{"formula": "Zr2PdGe2", "sg": "P4/mbm", "xc": "r2SCAN+D3(BJ)-ATM", "remark": "doubtful: the average over energy may be far from the value at the Fermi level itself, and can even change the other way", "density of states within about 0.2 eV of the Fermi energy [states/eV per atom]": 0.433}